According to r2SCAN, Ag6Ge2O7 (space group P21) has an elastic constant C44 of 30.8 GPa, an elastic constant C55 of 11.9 GPa, an elastic constant C66 of 13.8 GPa, an elastic constant C15 of 5.4 GPa, an elastic constant C25 of 2.0 GPa and an elastic constant C35 of 4.9 GPa.